Simulation summary

We ran Tersoff (force field) on zinc-blende SiGe (space group F-43m) (+2.25% axial strain in the [110] direction) and found that its strain energy per atom is 4.857 meV atom⁻¹ and its axial stress under uniaxial loading (tensile positive) is 3.258 GPa. We ran SCAN+rVV10 on NaIn2I3 (space group Immm) (-4.5% biaxial strain in the (010) plane) and found that its strain energy per atom is 27.39 meV atom⁻¹ and its mean in-plane stress σ∥ (positive = tensile) is -2.940 GPa.